[LDA] VSc3KP4 in No. 215, +1.2% biaxial strain in the (001) plane: density of states within about 0.2 eV of the Fermi level = 1.131 states/eV per atom, energy relative to the unstrained cell = 1.163 meV/atom, mean in-plane stress, positive in tension = 0.647 GPa
[vdW-DF-cx] NiFeMn in No. 156, +1.8% shear strain between [0001] and [1-100]: density of states within about 0.2 eV of the Fermi level = 1.320 states/eV per atom, mean Fermi velocity = 2.732 10⁵ m/s